Task: estimate the r2SCAN+rVV10 result for a free-standing (100) film of 6 cation layers cut from polar orthorhombic (Pca21) HfO2 (polar axis c, at +3% biaxial strain, bare) (remark: not checked against measurements; it may have no barrier to the lower form; only metastable).
Answer: ⟨q_Bader⟩ of cations in cation layer 1 (surface layer = 1, average of both faces) 2.59 e, ⟨q_Bader⟩ of cations in cation layer 2 (surface layer = 1, average of both faces) 2.64 e and ⟨q_Bader⟩ of cations in cation layer 3 (surface layer = 1, average of both faces) 2.67 e

Task: estimate the HSE06 band edges on the r2SCAN+rVV10 line-up result for a tetragonal PbTiO3(001) thin film (space group P4mm) with platinum (001) top and bottom electrodes shorted together (17 cation planes thick, ending in PbO, fcc Pt strained to fit the film, abrupt single-domain model, with Sr in place of all the outermost cations at its top interface, polarized away from the top interface) (remark: this method missed its lab check).
Answer: electron Schottky barrier height with polarization pointing away from the interface 2.11 eV, electron SBH at the interface on the head side of the polarization vector 1.35 eV, hole injection barrier at the electrode from which the polarization points away 0.81 eV and hole SBH at the interface on the head side of the polarization vector 1.57 eV